crystal  symmetry  theory  bulk modulus B [GPa]
C3Zr4  C2/m  GGA-PBEsol  185
BaK  R-3m  r2SCAN meta-GGA  5
ullmannite NiSSb  -  r2SCAN meta-GGA  102
cubic antiperovskite Ca3NSb  -  r2SCAN meta-GGA  63